Crystal	System	Method	Remark	Guest harm. vib. freq. (highest, glass fixed) [cm-1]	2nd highest harmonic eigenfrequency of the guest with the glass immobilised [cm-1]
a-SiO2	one Ar atom, guest at the saddle point in one glass model's migration bottleneck, inside a ring with 7 Si and 7 O members, centred 2.08 Å from the nearest atom before gas insertion, tightest contact Ar to O 2.70 Å	r2SCAN+rVV10	a learned potential made the glass	240	170